DFT results

DFT (LDA) run on chalcopyrite MgSnAs2, (110) facet, 4.3 Å film (remark: doubtful: it includes the strain energy of another functional's geometry) finished: surface energy γ = 0.62 J m⁻²
DFT-PBEsol run on monoclinic BaSb2 (space group C2/m), (010) facet, 10.3 Å film (remark: doubtful: it includes the strain energy of another functional's geometry) finished: surface energy γ = 0.43 J m⁻²
DFT-PBE run on orthorhombic Cu3Sn (space group Pmmn), (100) facet, 6.5 Å film finished: surface energy γ = 0.88 J m⁻²
DFT-PBE run on hexagonal In2Bi (space group P63/mmc), (11-20) facet, 11.0 Å film finished: surface energy γ = 0.30 J m⁻²
PET-OMat-S+D3(BJ) (machine-learned potential) run on hexagonal NaBaBi (space group P-62m), (10-10) facet, 7.4 Å film finished: surface energy γ = 0.61 J m⁻²
PET-MAD-S 1.6 (machine-learned potential) run on orthorhombic AuCuCd2Pb2 (space group F222), (110) facet, 4.8 Å film finished: surface energy γ = 0.62 J m⁻²
DFT-PBEsol run on monoclinic Sc3In2N5 (space group C2/m), (100) facet, 18.4 Å film finished: surface energy γ = 2.45 J m⁻²
DFT-PBE run on zincblende aluminum antimonide, (110) facet, 8.8 Å film finished: surface energy γ = 0.54 J m⁻²
PET-OMat-S+D3(BJ) (machine-learned potential) run on beta-mercury sulfide, (110) facet, 14.6 Å film finished: surface energy γ = 0.37 J m⁻²
PET-MAD-S 1.6 (machine-learned potential) run on monoclinic Pd2GeSi (space group P21), (001) facet, 10.7 Å film (remark: doubtful: the cells may differ in a second way, such as a distortion that only some of them made, so their differences needn't come from the stated change) finished: surface energy γ = 0.61 J m⁻²
PET-OMat-S (machine-learned potential) run on TiSi2-type titanium digermanide, (001) facet, 6.6 Å film finished: surface energy γ = 1.35 J m⁻²
SevenNet-0 (machine-learned potential) run on tetragonal PrScAgZn (space group P4mm), (110) facet, 4.7 Å film finished: surface energy γ = 0.81 J m⁻²
SevenNet-l3i5 (machine-learned potential) run on rocksalt barium selenide, (001) facet, 13.1 Å film finished: surface energy γ = 0.26 J m⁻²
MACE-MPA-0 (machine-learned potential) run on monoclinic CoCu (space group C2/m), (100) facet, 8.2 Å film finished: surface energy γ = 1.57 J m⁻²
SevenNet-l3i5 (machine-learned potential) run on tetragonal Co2NiSi6 (space group I4/mmm), (100) facet, 3.8 Å film finished: surface energy γ = 1.55 J m⁻²
DFT-PBEsol run on monoclinic ZrTiN2 (space group C2/m), (010) facet, 9.3 Å film finished: surface energy γ = 2.70 J m⁻²
PET-OMat-S (machine-learned potential) run on tetragonal Cd5S3Te2 (space group I-4m2), (100) facet, 8.8 Å film finished: surface energy γ = 0.24 J m⁻²
PET-OMAD-S (machine-learned potential) run on GaAl2 (space group Immm), (001) surface, 17.4 Å film finished: surface energy γ = 1.03 J m⁻²
DFT-PBE run on monoclinic zirconia (space group P21/c), (001) facet, 5.2 Å film (remark: doubtful: it includes the strain energy of another functional's geometry) finished: surface energy γ = 1.08 J m⁻²; vs observed: ZrO2 (monoclinic, P21/c): mean surface energy = 2.9 J/m² (surface enthalpy, hydrated surface, averaged over facets, calorimetry on nanoparticles)
DFT (LDA) run on MnP-type cobalt monophosphide, (100) facet, 12.5 Å film (remark: doubtful: it includes the strain energy of another functional's geometry) finished: surface energy γ = 2.47 J m⁻²
DFT-PBE run on Ru2Rh (space group C2/c), (001) surface, 8.5 Å film (remark: doubtful: it includes the strain energy of another functional's geometry) finished: surface energy γ = 2.42 J m⁻²
SevenNet-0 (machine-learned potential) run on orthorhombic FeCoNi2B2 (space group Fmm2), (110) facet, 3.6 Å film finished: surface energy γ = 2.33 J m⁻²
MACE-MPA-0 (machine-learned potential) run on tetragonal LaNiBP (space group P4/nmm), (100) facet, 10.1 Å film finished: surface energy γ = 1.01 J m⁻²
DFT-PBE run on monoclinic Pt2GeSi (space group P21/m), (010) facet, 3.6 Å film (remark: doubtful: it includes the strain energy of another functional's geometry) finished: surface energy γ = 0.86 J m⁻²